{"compound": "trigonal magnesium beryllium zinc telluride (MgBeZnTe3)", "space_group": "P3m1", "method": "HSE12s", "computed electronic band gap [eV]": 2.87}